At the WC level, Cu₂InGaO₄ in P3̄m1, #164 shows a G_VRH of 40.81 GPa, a modulus of elasticity (Hill average) of 112.3 GPa, a stiffness matrix element C11 of 194.9 GPa, a stiffness matrix element C12 of 87.83 GPa and a stiffness matrix element C13 of 115.7 GPa.

According to WC, silicon(IV) oxide (SiO₂) in Pna2₁, #33 has a G_VRH of 31.90 GPa, a modulus of elasticity (Hill average) of 64.86 GPa, a Hill-averaged Poisson ratio of 0.016, a longitudinal wave speed cL in a polycrystal of 5.132 km/s and a transverse wave speed cT in a polycrystalline solid of 3.599 km/s. In experiments on SiO2 (amorphous), the Young's modulus is 70 GPa (bulk) and the transverse speed of sound is 3764 m/s (293 K). In experiments on SiO2 (amorphous, vitreous silica), the longitudinal speed of sound is 5850 m/s (ultrasonics). In experiments on SiO2 (amorphous, vitreous), the shear modulus is 31 GPa (298 K) and the Poisson's ratio is 0.17 (298 K).

At the MACE-MPA-0+D3(BJ) (machine-learned potential) level, LiAsBr₄ in C2/m, #12 shows a G_VRH of 9.83 GPa, a modulus of elasticity (Hill average) of 24.43 GPa and a Hill-averaged Poisson ratio of 0.242.

According to PET-OMat-S (machine-learned potential), CdCuS2 in P3m1 has a G_VRH of 14.33 GPa, a modulus of elasticity (Hill average) of 39.92 GPa, a stiffness matrix element C11 of 78.29 GPa, a stiffness matrix element C12 of 52.46 GPa, a stiffness matrix element C13 of 46.32 GPa and a stiffness matrix element C33 of 115.9 GPa.